| crystal | symmetry | case | functional | remark | result |
|---|---|---|---|---|---|
| TiPtSe2Te2 | Pm, no. 6 | sheet, 1 ML | r2SCAN+rVV10 | - | DOS within ~0.2 eV of EF 0.259 states/eV per atom |
| ZrVS4 | Pc | - | MACE-MPA-0 (machine-learned potential) | - | atomic volume 18.2 Å³ per atom |
| VCr2O6(0 0 1) surface | P4_2/mnm, no. 136 | thickness t = 4.3 Å | rSCAN | doubtful: so small a gap may close between the k-points | computed bandgap 0.08 eV |
| Ga2SeS | P-6m2, no. 187 | Ga-site In (next to 1 Ga and 3 Se), 1 out of 16 | PBE+D3(BJ) | - | lattice parameter a 3.708 Å; c-axis lattice parameter 15.79 Å; ⟨d⟩ from the doped site to its 4 NNs 2.592 Å; volume change per atom 1.099 % |
| HfTiN2 | P2/m, no. 10 | - | PBE | - | lattice parameter a 4.407 Å; lattice parameter b 4.413 Å; c-axis lattice parameter 6.991 Å |
| SnGe3(0 0 1) surface | C2/m, no. 12 | H-passivated thin film, t = 7.1 Å | PBEsol | - | slab thickness between the outermost non-H nuclei 5.497 Å; d_min (non-H atoms only) 2.444 Å |
| Nb4W2TaMo3 | Amm2, no. 38 | - | PET-OMat-S (machine-learned potential) | - | GH 68.69 GPa; Young's modulus (Voigt–Reuss–Hill average) 186.4 GPa; highest phonon frequency at q = 0 for the cell used in the calculation 250.2 1/cm; mixing energy relative to Nb2WMo2 and Nb2WTa2 in the Fmm2 structure -28.09 meV/atom; Voigt-Reuss-Hill Poisson ratio ν_VRH 0.356; polycrystalline longitudinal sound velocity 5.114 km/s |
| InBP2(11-20) surface | R3m, no. 160 | thickness t = 7.3 Å | LDA | - | IP 5.21 eV |